First-principles data

A gain peak (mostly the symmetric B-H stretch of BH2 bonded to Si) in the infrared difference spectrum (after less before, reacting groups only, field normal to the surface, 20 cm-1 line width) of the step BH3(g) → BH2* + H* (at the two atoms of one dimer (bare Si and bare Si)) on adsorbate-free Si(001)-(2x1) (cell area 2.4 nm²) was studied in r²SCAN+rVV10 (remark: not checked against measurements; this method's intensities are noisy on Si and Ge, and weak ones by twofold or more; the product may have lower forms), where its IR intensity gain per cell, expressed as a single line of equal peak height equals 29 km/mol.